First-principles data

Crystal & Case & Functional & Remark & Quadrupole coupling C_Q of ⁷¹Ga [MHz] \\
\hline
InGaZnO4 in a low-density amorphous state at 4.75 g/cm³ & Ga atom (bonded to 4 O; 3.95 Å from the defect) at interstitial H (charge -1; as a hydroxyl; nearest metals Zn at 2.5 Å, Zn at 2.5 Å, Zn at 3.2 Å, Ga at 3.6 Å and In at 3.6 Å) & LAK on r²SCAN geometries & such values missed their lab check; a learned potential made the glass; metals trap two of the electrons, and in HSE06 such forms are almost never as stable as charge +1 & 28.8 \\